DFT results

LaCuSb2 [P4/nmm, tetragonal] by r2SCAN → G-modulus 28 GPa, Young's modulus (Y) 74 GPa
Sc3Co2C3 [I4/mmm, tetragonal] by r2SCAN → mass density 4.59 g/cc, energy relative to competing phases 110 meV/atom, atomisation energy per atom 5.90 eV per atom, density of states at the Fermi level 0.29 per eV per atom
BaTe2 [I4/mcm, tetragonal] by r2SCAN+rVV10 → magnetic moment 0.00 μB/atom
Fe3Co2B2 [Cmmm, orthorhombic] by r2SCAN → B0 212 GPa
Mo3O8 [P21/m, monoclinic] by r2SCAN+U → formation enthalpy -1.92 eV per atom
Ba2Ca3Si2N6 [C2/m, monoclinic] by DD-r2SCANH with spin-orbit coupling → calculated E_gap 3.40 eV
TaCu3Po3Se [Pma2] by r2SCAN → formation enthalpy -0.20 eV per atom
NaCa2LaFe2O6(TeO3) [P21, monoclinic] by r2SCAN → maximum atomic magnetic moment μ_max 3.71 μ_B, saturation magnetic polarisation Js 0.00 T, E(lowest non-FM order) − E(FM) -277 meV per magnetic atom
ordered Cd0.25Zn0.75O [P3m1, trigonal] by HSE06 with spin-orbit coupling where it matters, over all directions → electron effective mass 0.24 mₑ
Ba3HfO5 [Amm2, orthorhombic] by r2SCAN → self-trapping energy EST of a hole 0.60 eV, STH level depth 1.53 eV
GdLu2H3O3 [Imm2] by r2SCAN → maximum atomic magnetic moment μ_max 6.84 μ_B, saturation magnetic polarisation Js 0.00 T, E(lowest non-FM order) − E(FM) -2 meV per magnetic atom
Ca3GeTe4 [R3m, rhombohedral] by HSE06 → calculated E_gap 1.49 eV
Li8Ti12B32F [R-3m, rhombohedral] by r2SCAN → B0 119 GPa
Ba5Bi2S2 [Cmc21], (130) surface by r2SCAN+rVV10 → γ_surf 0.42 J m-2
Pt2Cu [P-3m1], (0001) surface by r2SCAN+rVV10 → γ_surf 1.52 J m-2
NaCaMnV2(PO4)3 [C2/c, monoclinic] by r2SCAN+U → mass density 3.67 g/cc, energy relative to competing phases 11 meV/atom
Hf3Nb2Sb3 [I4cm, tetragonal] by r2SCAN → mass density 10.84 g/cc, energy relative to competing phases 120 meV/atom, atomisation energy per atom 5.35 eV per atom, density of states at the Fermi level 0.51 per eV per atom
Ag5Bi4Se4S5(001) surface [I4/mmm, tetragonal] by r2SCAN+rVV10 → γ_surf 0.44 J m-2
In2Cr3O12 [P21/c, monoclinic] by r2SCAN → G-modulus 21 GPa, Young's modulus (Y) 49 GPa
OsAsSe [P21/c, monoclinic] by r2SCAN+rVV10 → calculated direct gap Eg^dir 1.36 eV
Ti2V2GaC3 [P63/mmc, hexagonal] by r2SCAN → B0 214 GPa
Ba7LaIn4Ta4O24 [P-42m] by r2SCAN → volume 14.3 Å^3/atom
ordered Sn0.1Si0.9 [P2/c, monoclinic] by r2SCAN+rVV10 → B0 91 GPa
SrRuIn4 [Pmma, orthorhombic] by r2SCAN → mass density 7.36 g/cc, energy relative to competing phases 70 meV/atom, atomisation energy per atom 3.30 eV per atom, density of states at the Fermi level 0.61 per eV per atom